Calculated properties

crystal  functional  remark  result
bixbyite-type praseodymium(III) oxide (110)/orthorhombic gadolinium scandate (100) interface  r2SCAN+rVV10  -  work of separation 1.71 J/m²; shortest distance across 2.11 Å; interface dipole -1.76 eV
cubic niobium-germanium(100)/orthorhombic magnesium silicon nitride (010) interface  r2SCAN+rVV10  this method failed a lab check: work of separation  work of separation 2.82 J/m²
face-centered cubic gold(111)/monoclinic manganese phosphorus trisulfide (001) interface  r2SCAN+rVV10  -  shortest distance across 2.87 Å; interface dipole 0.806 eV
hexagonal Pt2B(0001)/face-centered cubic platinum(111) interface  r2SCAN+rVV10  -  work of separation 3.71 J/m²; shortest distance across 2.87 Å; contact potential -0.541 eV
cubic calcium(111)/body-centered cubic tungsten(110) interface, coincidence cell 3  r2SCAN+rVV10  -  work of separation 2.37 J/m²; shortest distance across 2.88 Å; contact potential -1.84 eV
cubic zinc selenide (110)/cubic copper(I) bromide (110) interface  r2SCAN+rVV10  -  work of separation 0.723 J/m²; shortest distance across 2.32 Å; interface dipole -0.112 eV
tetragonal tin(100)/tetragonal KInTe2(100) interface  r2SCAN+rVV10  -  shortest distance across 3.27 Å; interface dipole -0.0962 eV
monoclinic hafnium oxide (11-1)/cubic SiC2N4(100) heterojunction  r2SCAN+rVV10 with HSE06 band edges  -  valence offset (film less substrate) -0.774 eV; conduction offset (film less substrate) -0.672 eV